Calculated properties

According to r²SCAN+D3(BJ)-ATM, MgSc2Se (R-3m) has an energy of formation of -0.87 eV per atom. At the MACE-MPA-0 (machine-learned potential) level, tetragonal LaCo2SiP (I4mm) shows an energy of formation of -0.89 eV per atom. According to HSE06, orthorhombic Ti6WIr5 (Cmmm) (remark: doubtful: it includes the strain energy of another functional's geometry) has an energy of formation of -0.89 eV per atom. At the rMS-RPBEl level, post-perovskite calcium ruthenium trioxide (remark: doubtful: it includes the strain energy of another functional's geometry) shows an energy of formation of -1.61 eV per atom. At the LDA level, tetragonal HfTi2Al4 (I4/mmm) (remark: doubtful: it includes the strain energy of another functional's geometry) shows an energy of formation of -0.39 eV per atom. According to rVV10, TiSn4Se10 (P-3m1) has an energy of formation of -0.44 eV per atom. At the r²SCAN+D3(BJ) level, tetragonal Zr2NbIn (P4/mmm) shows an energy of formation of -0.24 eV per atom. At the MACE-MPA-0 (machine-learned potential) level, orthorhombic Sr2Cu3O5 (Immm) shows an energy of formation of -1.58 eV per atom. According to HSE06, tetragonal RhAgAuZn3 (I4/mmm) has an energy of formation of -0.34 eV per atom. At the PBEsol level, monoclinic Ag2InSe2S (Cc) shows an energy of formation of -0.22 eV per atom. At the r2SCAN level, tetragonal Hf4AgPd3Cu4 (I4mm) shows an energy of formation of -0.42 eV per atom. According to vdW-DF, tetragonal La2YNi (P4mm) (remark: doubtful: it includes the strain energy of another functional's geometry) has an energy of formation of -0.13 eV per atom. At the r2SCAN level, cubic SnHg3S4 (P-43m) shows an energy of formation of -0.19 eV per atom. According to HSE06, orthorhombic RbNa2P (Pmmn) has an energy of formation of -0.31 eV per atom. According to PET-OMAD-S (machine-learned potential), rhombohedral Zr2Nb2Ru (R3m) has an energy of formation of -0.16 eV per atom. At the MS0 level, monoclinic MnAuSe4 (P2/m) (remark: doubtful: it includes the strain energy of another functional's geometry) shows an energy of formation of -0.28 eV per atom.